Simulation summary

Compound	Case	Functional	Remark	Segregation energy at the preferred site with respect to the substitutional position in bulk Mo (negative = exothermic) [eV]
Au at the Σ9 (221)[1-10] symmetric tilt grain boundary in bcc Mo	one solute atom per 0.89 nm²	r²SCAN	this method missed its lab check	-1.52
As segregated to the coincidence interface between Mo(001) and TiN(001)	A = 0.79 nm² per solute, coincidence lattice of 8:9 surface meshes, azimuthal rotation 45°, TiN strained by -0.7% and -0.7%	RPBE	not checked against measurements; an idealized interface, with no sites tried inside the TiN	-1.97